First-principles data

- cubic CaF2 in Fm-3m, fluorite-type structure, in tension along [100], other stresses relaxed: DFT (PBEsol) (remark: not checked against measurements; in r2SCAN an instability sets in before the peak) engineering strain corresponding to the ideal tensile strength 50 %
- TiSi2 in Fddd, C54 structure, axes b < a < c, in tension along [100], other stresses relaxed: DFT (r2SCAN) (remark: not checked against measurements) engineering strain corresponding to the ideal tensile strength 11.2 %
- cubic TaN in Fm-3m, in tension along [111], other stresses relaxed: RPBE (remark: not checked against measurements; in r2SCAN the structure is unstable, or nearly so, even before it's strained; another distortion may set in much earlier; earlier instabilities weren't tested) engineering strain corresponding to the ideal tensile strength 50 %
- cubic C in Fd-3m, in tension along [100], other stresses relaxed: DFT (PBEsol) (remark: not checked against measurements) engineering strain corresponding to the ideal tensile strength 37.5 %
- cubic Rh in Fm-3m, in tension along [100], other stresses relaxed: RPBE (remark: not checked against measurements; in r2SCAN an instability sets in before the peak) engineering strain corresponding to the ideal tensile strength 30 %
- cubic NbN in Fm-3m, in tension along [110], other stresses relaxed: DFT (r2SCAN) (remark: not checked against measurements; in r2SCAN the structure is unstable, or nearly so, even before it's strained; earlier instabilities weren't tested) engineering strain corresponding to the ideal tensile strength 6.6 %